With r²SCAN, we obtain for tetragonal MgMn3Ni4 in P4/mmm a G-modulus of 84 GPa and a Young's modulus of 208 GPa.

Calculations on rhombohedral Zr2WB4N in R-3m with r²SCAN yield a G-modulus of 198 GPa and a Young's modulus of 482 GPa.

With r²SCAN, we obtain for tetragonal ErCoGe in P4/nmm a G-modulus of 57 GPa and a Young's modulus of 143 GPa.

With r²SCAN, we obtain for tetragonal CsSi in I4_1/acd a G-modulus of 8 GPa and a Young's modulus of 22 GPa.

Calculations on langbeinite-type Tl2Mn2(SO4)3 with r2SCAN+U+rVV10 yield a G-modulus of 29 GPa and a Young's modulus of 74 GPa.

Calculations on Pb2MnO4 in P-421c with r2SCAN+U yield a G-modulus of 34 GPa and a Young's modulus of 87 GPa.

Calculations on D019 Fe3Sn in P63/mmc with r²SCAN yield a G-modulus of 52 GPa and a Young's modulus of 136 GPa.

Calculations on TiTaN2 in R-3m with r²SCAN yield a G-modulus of 165.1 GPa and a Young's modulus of 422 GPa.